{"compound": "SiSbAsO7", "space_group": "P63", "method": "GGA-PBE", "V/N [Å^3/atom]": 14.4}
{"compound": "zinc-blende gallium(III) nitride", "system": "(110) slab, 11.1 Å film", "method": "PBEsol+D3", "remark": "doubtful: it includes the strain energy of another functional's geometry", "surface energy per unit area [J/m^2]": 2.28}
{"compound": "ordered SnS₀.₅Te₀.₅", "space_group": "Cm", "system": "(010) slab, 4.3 Å film", "method": "LDA", "remark": "doubtful: it includes the strain energy of another functional's geometry", "surface energy per unit area [J/m^2]": 0.37}
{"compound": "Al₂GaIn₂N₅", "space_group": "Cm", "method": "GGA-PBEsol", "conduction-band effective mass [m_0]": 0.16}
{"compound": "Heusler InCo₂Fe", "system": "(110) slab, 8.3 Å film", "method": "GGA-PBE", "magnetic moment per atom [μB per atom]": 1.30}
{"compound": "MoW₂N₃", "space_group": "P6̄m2", "system": "Ti substitutional on W (Ti_W), 1 in 8", "method": "MACE-MPA-0 (machine-learned potential)", "substitutional energy [eV]": -2.74}
{"compound": "MoNbTe₄", "space_group": "P6̄m2", "system": "neutral vacant Nb site (Va_Nb), 24-atom cell, from the pure elements", "method": "optB88-vdW", "remark": "doubtful: it includes the strain energy of another functional's geometry", "formation enthalpy [eV]": 2.46}
{"compound": "Zn₅MgO₆", "space_group": "P3m1", "system": "N substitutional on O (N_O) (site 2 of 6), 1 in 18", "method": "LDA", "computed widest DOS gap near the Fermi level EF [eV]": 0.958, "computed ε(lowest unoccupied) − ε(highest occupied) [eV]": 0.000}
{"compound": "Hg₂Y₂Cs₂SeS₅", "space_group": "Amm2", "method": "PBE0@PBE", "computed E_gap [eV]": 3.48}
{"compound": "CSi₅", "space_group": "P6̄m2", "method": "GGA-PBEsol", "DOS within ~0.4 eV of EF [states/eV per atom]": 0.163}
{"compound": "zinc-blende SiGe", "space_group": "F-43m", "system": "Sb substituting for Si, 1 in 16", "method": "r²SCAN", "lattice constant a [angstrom]": 5.573, "average distance from the dopant site to its 4 nearest neighbors [angstrom]": 2.629, "atomic volume change ΔΩ/Ω0 [%]": 1.625}
{"compound": "Al2AsSb", "space_group": "Cm", "system": "(010) surface, 13.2 Å film", "method": "GGA-PBEsol", "average nearest-neighbor distance [angstrom]": 2.624, "slab thickness between the outermost nuclei [angstrom]": 11.14, "shortest interatomic distance [angstrom]": 2.545}
{"compound": "PdPtGeSi", "space_group": "P2₁/m", "system": "(001) slab, 12.2 Å film", "method": "GGA-PBEsol", "average nearest-neighbor distance [angstrom]": 2.429, "slab thickness between the outermost nuclei [angstrom]": 11.21, "shortest interatomic distance [angstrom]": 2.380}
{"compound": "marcasite-type nickel diantimonide", "system": "(010) slab, 9.6 Å film", "method": "LDA", "work function φ [eV]": 4.76}
{"compound": "W₂VN₃", "space_group": "Amm2", "method": "GGA-PBE", "minimum optical phonon frequency ω_min at the Γ point (imaginary modes negative) [cm^-1]": 107.0}
{"compound": "TiSi₃C₄", "space_group": "P3m1", "system": "(112̄0) slab, 6.3 Å film", "method": "AM05", "E_vac − E_VBM [eV]": 4.68}
{"compound": "Al₂InAs₃", "space_group": "I4̄m2", "method": "PBEsol+D3(BJ)", "V/N [Å^3/atom]": 23.9}
{"compound": "LaNaOSe", "space_group": "R3m", "method": "optB88-vdW", "computed widest DOS gap near the Fermi level EF [eV]": 2.153, "computed ε(lowest unoccupied) − ε(highest occupied) [eV]": 2.153}
{"compound": "CuZnS2", "space_group": "Pmc21", "system": "(010) surface, 13.0 Å film", "method": "GGA-PBE", "average nearest-neighbor distance [angstrom]": 2.272, "slab thickness between the outermost nuclei [angstrom]": 11.04, "shortest interatomic distance [angstrom]": 2.228}
{"compound": "BiAg₂O₃", "space_group": "Pc", "system": "neutral native O interstitial (Oᵢ), 24-atom cell, from the pure elements", "method": "GGA-PBE", "remark": "doubtful: it includes the strain energy of another functional's geometry", "formation enthalpy [eV]": 1.27}
{"compound": "MoWTa₂Si₈", "space_group": "Cmm2", "system": "(010) slab, 4.0 Å film", "method": "GGA-PBE", "surface energy per unit area [J/m^2]": 2.13}
{"compound": "aluminium diboride (AlB₂)", "system": "(101̄1)-oriented slab, about 12 Å thick, with Mn for the outermost Al", "method": "GGA-PBEsol", "average nearest-neighbor distance [angstrom]": 1.898, "thickness d from the bottommost to the topmost atom [angstrom]": 10.51, "first-neighbor distance from a substitutional site to the film's host atoms [angstrom]": 2.200}
{"compound": "MoWGeSi₃", "space_group": "P4mm", "system": "under +2% of biaxial strain in the (001) plane", "method": "rev-vdW-DF2", "DOS within ~0.4 eV of EF [states/eV per atom]": 0.174}
{"compound": "ScSbSeTe₂", "space_group": "R3m", "method": "LDA", "remark": "doubtful: it includes the strain energy of another functional's geometry", "formation enthalpy [eV/atom]": -0.68}